Computed values

Nb_4/TiN(111)-Ti (clean surface, Ti-terminated), most stable structure that is 3D or stands on the surface | GGA-PBEsol (remark: includes a change of the slab's own moment; the slab's magnetism may be an artefact) | shortest Nb-Nb distance within the cluster 2.35 Å | shortest distance to a surface Ti atom 2.72 Å | net Bader charge on the cluster -1.02 e | net Hirshfeld spin moment on the cluster 0.0 μB | adhesion energy against the free cluster frozen in this shape (positive if bound) 12.42 eV
clean Au(111), O atom (in ClMoO2; bonded to Mo; one of 2 alike) of the adsorbed product of the step MoO2Cl2 → MoO2Cl* + Cl*, adsorption density 0.86 nm⁻² | r²SCAN ΔSCF on r²SCAN+rVV10 geometries (remark: its lab check passed, but had no case like this; the real surface's full reconstruction is left out; the product may have lower forms) | core-level O 1s binding energy (from the Fermi level, calibrated to one measured line) 529.72 eV
trigonal Nb₂N (P3̄1m, trigonal), bismuth impurity atoms dissolved, chemical potentials bounded by the elemental phases or spontaneous vacancy formation, competing compounds not considered | r2SCAN meta-GGA (remark: this method missed its lab check; this route is in doubt) | equilibrium activation energy of diffusion by Nb vacancies, from its most stable site (Nb-rich) 5.46 eV | equilibrium activation energy of diffusion by Nb vacancies, from its most stable site (N-rich) 3.88 eV
reaction Ru(dmbd)(CO)3* → Ru(CH3C(CH2)C(CH2)CH2)(CO)3* + H* on Al-terminated RuAl(100) precovered with 4.3 C2H5 per nm², 1.61 nm² cell, dmbd: 2,3-dimethylbutadiene | harmonic transition-state theory on rev-vdW-DF2 (remark: this method missed its lab check on clean surfaces' barriers; may be too fast, as any rise to the separated fragments isn't counted) | log10 of the forward rate constant in s⁻¹ (200 °C) -6.5 | log10 of the forward rate constant in s⁻¹ (300 °C) -3.6 | log10 of the forward rate constant in s⁻¹ (400 °C) -1.5 | log10 of the reaction probability per collision from the gas (300 °C, if the layer doesn't block it) -17.1
bare (0001) β-Si₃N₄, N atom (in C8H21N2Si; bonded to 2 C and Si, and to Si of the surface) of reacted SiH2(NEt2)2 (split into C8H21N2Si (on N and Si) and H (on Si)), adsorption density 0.67 nm⁻² | r²SCAN on r²SCAN+rVV10 geometries (remark: the surface is metastable, as it has a lower form; other products may be lower) | Bader charge of N (ground state) -1.60 e | Bader charge of N (with the core hole, counting its charge) -1.38 e | adsorbate's gain of Bader electrons with the core hole (which overstates the charge transfer) 0.21
InAs, W atom occupying an In lattice site (W_{In}), defect conc. 1E20/cm3, q = +1, 2 unpaired e⁻, excl. free-carrier scattering | PBEsol (partly with r²SCAN force constants) + T-matrix and Boltzmann transport (remark: the same calculation in r2SCAN missed its lab check on dopants that give free carriers; the defect's scattering is probably a little low; leaves out scattering by the defect's spin or reorientation; the host's gap nearly or wholly closes in this functional) | lattice thermal conductivity at 300 K (with only the defect's force-constant change) 14.6 W/(m K)
hexagonal Ti₂AlN (P6₃/mmc, hexagonal), MAX phase, uniaxial tension along [101̄0], all other stress components relaxed | r2SCAN meta-GGA | volume change (at 1% tensile strain) 0.6 % | volume change (at 2.5% tensile strain) 1.5 % | volume change (at 5% tensile strain) 3.0 % | volume change (at 7.5% tensile strain) 4.5 % | volume change (at 10% tensile strain) 5.9 % | volume change (at 12.5% tensile strain) 7.4 %
CuAu-ordered Ga₀.₅Al₀.₅As, Pd atom occupying an Al lattice site (Pd_{Al}), atomically ordered alloy | r²SCAN with HSE06 band edges (remark: such peaks were too low in GaN) | emission peak if radiative (electron capture at charge 0) 0.76 eV
Si2H6 adsorbed on Co/Si-terminated CoSi(100) precovered with 8.5 Cl per nm², 1.17 nm² cell | rev-vdW-DF2 (remark: the surface itself rearranges; it may split as it lands) | net Bader charge on the adsorbate 0.01 e | work function change on adsorption 0.00 eV | highest harmonic wavenumber of the adsorbate 2177 cm-1
the reaction SiHCl3* → SiCl3* + H* on Si-terminated Mo3Si(110) precovered with 14.8 F per nm², 1.35 nm² cell | harmonic transition-state theory on optB88-vdW//rev-vdW-DF2 (remark: the same calculation in rev-vdW-DF2 missed its lab check on clean surfaces' barriers; the surface itself rearranges; the layer rearranges into a lower form than its reference; the layer has a lower arrangement that the search missed; counts from the reactant's rearranged layer; the top may be too high, as its layer is in a higher form than the reactant's; may include a further rebuilding of the surface; the barrier may be too low, as DFT didn't follow the whole path) | log10 of the forward rate constant in s⁻¹ (200 °C) -4.7 | log10 of the forward rate constant in s⁻¹ (300 °C) -1.8 | log10 of the forward rate constant in s⁻¹ (400 °C) 0.2
cubic ordered AlSb₀.₇₅As₀.₂₅ (P4̄3m, cubic), Rh atom occupying an Al lattice site (Rh_{Al}), atomically ordered alloy | DD-RSH-CAM (remark: a lower state may be missing) | emission width at 300 K (electron capture at charge +1) 0.20 eV
initially bare wurtzite ZnO(101̄0) with 1.5 × 10¹⁴ O cm⁻² each replaced by 2 Br, removal of one surface atom as ZnBr2(g), 1.34 nm² surface cell | RPBE//r²SCAN+rVV10 (remark: not checked against measurements; a rebuilt layer, which a real surface needn't reach; an upper bound) | removal energy (at the easiest site found, with any ligands taken from the surface) 1.49 eV
H-covered AlN(000-1), neutral B atom on Al's site, H on three top atoms in four, 1.00 nm² cell | HSE06-D3(BJ)//r²SCAN+rVV10 (remark: r2SCAN+rVV10 missed its lab check) | segregation energy from the sixth atomic layer to the second atomic layer (negative if favourable) -0.98 eV | segregation energy from the sixth atomic layer to the fourth atomic layer (negative if favourable) -0.09 eV
a-InGaZnO (In:Ga:Zn = 2:3:1), O atom (of a hydroxyl; neighbours Ga at 1.88 Å (which has 4 O), In at 2.15 Å (6 O); H at 0.975 Å; 0.98 Å from the defect) at interstitial H (charge +1; as a hydroxyl; nearest metals Ga at 2.4 Å, Ga at 2.6 Å, In at 2.7 Å, Ga at 2.8 Å and Ga at 3.0 Å) | r2SCAN meta-GGA (remark: such values missed their lab check; a learned potential made the glass; the sign means little, as η is near 1) | quadrupole coupling C_Q of ¹⁷O 6.32 MHz | field-gradient asymmetry η 0.88
AlN, Y-vacancy pair (Y_{Al}–V_{N}), lowest-energy structure taken separately for each charge | HSE06 hybrid DFT (remark: the spin is unsure; not checked against measurements) | change in formation energy at a hydrostatic volume change of -1.5% (charge -1, Fermi level at the valence band top) 224 meV | change in formation energy at a hydrostatic volume change of +1.5% (charge -1, Fermi level at the valence band top) -228 meV | change in formation energy at -2% biaxial strain in the (001) plane (charge -1, Fermi level at the valence band top) 659 meV | change in formation energy at +2% biaxial strain in the (001) plane (charge -1, Fermi level at the valence band top) -724 meV | change in formation energy at -1% strain under uniaxial stress along [100] in the most favourable orientation (charge -1, Fermi level at the valence band top) 111 meV | change in formation energy at +1% strain under uniaxial stress along [100] in the most favourable orientation (charge -1, Fermi level at the valence band top) -157 meV
a-InGaZnO (In:Ga:Zn = 4:1:1), O atom (bonded to 4 In; 3.20 Å from the defect) at interstitial H (charge +1; as a hydroxyl; nearest metals In at 2.5 Å, In at 2.5 Å, In at 2.8 Å, In at 3.0 Å and In at 3.3 Å) | LAK on r²SCAN geometries (remark: such values missed their lab check; a learned potential made the glass) | quadrupole coupling C_Q of ¹⁷O -2.08 MHz